Calculated properties

ScNbCo2 [P4/mmm] | r2SCAN | elastic stiffness constant C$_{11}$: 228 GPa | elastic stiffness constant C$_{12}$: 104 GPa | elastic stiffness constant C$_{13}$: 86.5 GPa | elastic stiffness constant C$_{33}$: 241 GPa | elastic stiffness constant C$_{44}$: 75.5 GPa | elastic stiffness constant C$_{66}$: 74.8 GPa
Sc$_2$V$_2$C$_3$ [C2/m] | r2SCAN | elastic stiffness constant C$_{11}$: 304 GPa | elastic stiffness constant C$_{12}$: 91.0 GPa | elastic stiffness constant C$_{13}$: 108 GPa | elastic stiffness constant C$_{22}$: 363 GPa | elastic stiffness constant C$_{23}$: 64.8 GPa | elastic stiffness constant C$_{33}$: 367 GPa
La$_4$Ir$_3$Cu [Pmm2] | r2SCAN | elastic stiffness constant C$_{11}$: 117 GPa | elastic stiffness constant C$_{12}$: 72.8 GPa | elastic stiffness constant C$_{13}$: 58.9 GPa | elastic stiffness constant C$_{22}$: 102 GPa | elastic stiffness constant C$_{23}$: 76.8 GPa | elastic stiffness constant C$_{33}$: 99.5 GPa
ZrTiZnGa [I-4m2] | r2SCAN | elastic stiffness constant C$_{11}$: 174 GPa | elastic stiffness constant C$_{12}$: 72.2 GPa | elastic stiffness constant C$_{13}$: 93.5 GPa | elastic stiffness constant C$_{33}$: 154 GPa | elastic stiffness constant C$_{44}$: 93.5 GPa | elastic stiffness constant C$_{66}$: 51.3 GPa